First-principles data

Compound, Symmetry, Functional, Remark, "E_mix (ref. ZrCl4 and HfCl4, both P2/c) [meV atom⁻¹]"
HfZrCl8, "P2, No. 3", DFT (LDA), doubtful: it includes the strain energy of another functional's geometry, -0.091